First-principles data

At the Stillinger-Weber (force field) level, CdZn3S3Se [R3m] (applied [0001]–[11-20] shear of +3%) shows a lowest ω_opt(Γ) (< 0 if imaginary) of 58.43 1/cm.
According to HSE06 hybrid DFT, Pb2NiF6 [P-3] (in the Sn2NiF6 lattice) has a net magnetic moment μ of 0.22 μB/atom.
According to HSE06 hybrid DFT, YScInN3 [I4mm] (+0.8% isotropic strain within the (001) plane) has a theoretical direct gap Eg,dir of 1.779 eV.
At the AM05 level, CaZn3O4 [Pm-3m] shows an average volume per atom of 10.7 Å³ per atom.
According to BEEF-vdW, Li3MoSe3F3 [R3] has a formation energy from the elements of -1.67 eV/atom.
According to r2SCAN meta-GGA, CsPbTlCl6 [P312] (+1% isotropic strain within the (11-20) plane) has an average volume per atom of 38.4 Å³ per atom.
At the DFT (PBEsol) level, KNaZrCl6 [I-4] shows an ε∞ (isotropic average) of 3.076, a polarization-averaged long-wavelength refractive index of 1.754 and an optical anisotropy Δn (ne − no) of -0.003.
At the PET-OMAD-S+D3(BJ) (machine-learned potential) level, RbKPdBr4 [Pmmm] (applied [001]–[100] shear of +2.25%) shows a strain energy of 0.540 meV atom⁻¹ and a shearing stress of 0.238 GPa.
According to r2SCAN meta-GGA, NiAg4Cu2 [I4/mmm] has an average volume per atom of 15.7 Å³ per atom.
At the HSE06 hybrid DFT level, PbTi2O5 [C2] shows a theoretical band gap Eg of 3.73 eV.
According to HSE06 hybrid DFT, AlIn3P2AsSb [P1] (-1% [010] uniaxial strain) has a maximum distance from As to its first-shell neighbors of 2.668 Å and a mean transverse strain ε_trans of 0.344 %.
According to HSE06 hybrid DFT, HfCu [Pmma] (in the HfPd lattice) has a theoretical band gap Eg of 0.00 eV.